{"formula": "antiparallel WS2-on-MoS2 heterobilayer with AbA BaB stacking", "case": "anions in capital letters, lowest plane first, strained to remove the lattice mismatch, gate-doped equally from both sides, carrier distribution at 300 K, atoms not allowed to move", "xc": "rev-vdW-DF2 with spin-orbit coupling", "remark": "not checked against measurements", "layer-resolved hole fraction (layer 1 from the bottom, n_h = 3×10¹³ cm⁻²)": 0.43, "layer-resolved hole fraction (layer 2 from the bottom, n_h = 3×10¹³ cm⁻²)": 0.57, "layer-resolved hole fraction (layer 1 from the bottom, n_h = 1×10¹³ cm⁻²)": 0.42, "layer-resolved hole fraction (layer 2 from the bottom, n_h = 1×10¹³ cm⁻²)": 0.58, "layer-resolved hole fraction (layer 1 from the bottom, n_h = 0.3×10¹³ cm⁻²)": 0.41, "layer-resolved hole fraction (layer 2 from the bottom, n_h = 0.3×10¹³ cm⁻²)": 0.59}
{"formula": "4L MoS2 (AbA/BcB/AbA/BcB)", "case": "bottom-up stacking notation, uppercase anions, clamped-ion calculation with symmetric dual-gate doping and 300 K carriers", "xc": "DFT-LDA", "remark": "not checked against measurements", "layer-resolved hole fraction (layer 1 from the bottom, n_h = 3×10¹³ cm⁻²)": 0.14, "layer-resolved hole fraction (layer 2 from the bottom, n_h = 3×10¹³ cm⁻²)": 0.38, "layer-resolved hole fraction (layer 3 from the bottom, n_h = 3×10¹³ cm⁻²)": 0.33, "layer-resolved hole fraction (layer 4 from the bottom, n_h = 3×10¹³ cm⁻²)": 0.15, "layer-resolved hole fraction (layer 1 from the bottom, n_h = 1×10¹³ cm⁻²)": 0.12, "layer-resolved hole fraction (layer 2 from the bottom, n_h = 1×10¹³ cm⁻²)": 0.42}
{"formula": "a parallel bilayer of BN in Ab Bc stacking", "case": "sites lettered from the bottom, anions in capitals, doped by two symmetric gates, carriers at 300 K, atoms held fixed", "xc": "rev-vdW-DF2 with spin-orbit coupling", "remark": "not checked against measurements", "layer-resolved hole fraction (layer 1 from the bottom, n_h = 3×10¹³ cm⁻²)": 0.66, "layer-resolved hole fraction (layer 2 from the bottom, n_h = 3×10¹³ cm⁻²)": 0.34, "layer-resolved hole fraction (layer 1 from the bottom, n_h = 1×10¹³ cm⁻²)": 0.80, "layer-resolved hole fraction (layer 2 from the bottom, n_h = 1×10¹³ cm⁻²)": 0.20, "layer-resolved hole fraction (layer 1 from the bottom, n_h = 0.3×10¹³ cm⁻²)": 0.87, "layer-resolved hole fraction (layer 2 from the bottom, n_h = 0.3×10¹³ cm⁻²)": 0.13}